With r2SCAN with independent particles and HSE06's gap, at long wavelengths, we obtain for MoO2Cl2 in Cc an independent-particle birefringence Δn in the long-wavelength limit of 0.269 and an independent-particle refractive index in the long-wavelength limit of 2.12.